First-principles data

Compound, Symmetry, Case, Functional, Work function [eV]
NbCoTe2, "Cmce, no. 64", "freestanding sheet, 2 layers", OFR2, 4.44